{"formula": "tetragonal K2AlF5", "sg": "P4/mmm", "xc": "DFT-r2SCAN", "K c-axis RMS displacement at 298 K [Å]": 0.123, "root mean square atomic displacement (K, ⊥ c, 298 K) [Å]": 0.160, "Al c-axis RMS displacement at 298 K [Å]": 0.080, "root mean square atomic displacement (Al, ⊥ c, 298 K) [Å]": 0.105, "F c-axis RMS displacement at 298 K [Å]": 0.135, "root mean square atomic displacement (F, ⊥ c, 298 K) [Å]": 0.139}
{"formula": "Rb2AgBrF8", "sg": "Immm", "xc": "DFT-r2SCAN", "root mean square displacement (RMSD) of Rb along the crystallographic a axis at 298 K [Å]": 0.158, "rms displacement u_rms of Rb along [010] at T = 298 K [Å]": 0.166, "Rb c-axis RMS displacement at 298 K [Å]": 0.131, "root mean square displacement (RMSD) of Ag along the crystallographic a axis at 298 K [Å]": 0.124, "rms displacement u_rms of Ag along [010] at T = 298 K [Å]": 0.146, "Ag c-axis RMS displacement at 298 K [Å]": 0.106}
{"formula": "trigonal NiRhAsO6", "sg": "P-31c", "xc": "r²SCAN+U", "Ni c-axis RMS displacement at 298 K [Å]": 0.071, "root mean square atomic displacement (Ni, ⊥ c, 298 K) [Å]": 0.065, "Rh c-axis RMS displacement at 298 K [Å]": 0.059, "root mean square atomic displacement (Rh, ⊥ c, 298 K) [Å]": 0.050, "As c-axis RMS displacement at 298 K [Å]": 0.067, "root mean square atomic displacement (As, ⊥ c, 298 K) [Å]": 0.054}
{"formula": "monoclinic AuAlTe", "sg": "C2/m", "xc": "r²SCAN+rVV10", "root mean square displacement (RMSD) of Te along the crystallographic a axis at 298 K [Å]": 0.109, "rms displacement u_rms of Te along [010] at T = 298 K [Å]": 0.101, "Te c-axis RMS displacement at 298 K [Å]": 0.133}
{"formula": "tetragonal CrH2", "sg": "I4/mmm", "xc": "DFT-r2SCAN", "Cr c-axis RMS displacement at 298 K [Å]": 0.074, "root mean square atomic displacement (Cr, ⊥ c, 298 K) [Å]": 0.076, "H c-axis RMS displacement at 298 K [Å]": 0.139, "root mean square atomic displacement (H, ⊥ c, 298 K) [Å]": 0.138}
{"formula": "orthorhombic Ba2Sb2O7", "sg": "Imma", "xc": "DFT-r2SCAN", "root mean square displacement (RMSD) of Ba along the crystallographic a axis at 298 K [Å]": 0.075, "rms displacement u_rms of Ba along [010] at T = 298 K [Å]": 0.084, "Ba c-axis RMS displacement at 298 K [Å]": 0.114, "root mean square displacement (RMSD) of Sb along the crystallographic a axis at 298 K [Å]": 0.055, "rms displacement u_rms of Sb along [010] at T = 298 K [Å]": 0.055, "Sb c-axis RMS displacement at 298 K [Å]": 0.055}
{"formula": "rhombohedral K3Sc3SnS8", "sg": "R-3m", "xc": "DFT-r2SCAN", "S c-axis RMS displacement at 298 K [Å]": 0.097, "root mean square atomic displacement (S, ⊥ c, 298 K) [Å]": 0.091}
{"formula": "rhombohedral CdAlSbTe", "sg": "R3m", "xc": "r²SCAN+rVV10", "Te c-axis RMS displacement at 298 K [Å]": 0.108, "root mean square atomic displacement (Te, ⊥ c, 298 K) [Å]": 0.130}